CF₄ (tetrafluoromethane) [I4̄3m]; BSE on r²SCAN; F K-edge linear dichroism: 0.00 Mb; BSE core-exciton binding energy of the first F K-edge peak: 5.6 eV
HOF [P212121]; BSE on r²SCAN; F K-edge linear dichroism: 14.17 Mb; BSE core-exciton binding energy of the first F K-edge peak: 7.7 eV
NF₃ (nitrogen(III) fluoride) [P1̄]; BSE on r²SCAN; F K-edge linear dichroism: 14.40 Mb; BSE core-exciton binding energy of the first F K-edge peak: 8.3 eV
NO₂F (nitryl fluoride) [Fmm2]; BSE on r²SCAN; F K-edge linear dichroism: 11.25 Mb; BSE core-exciton binding energy of the first F K-edge peak: 6.4 eV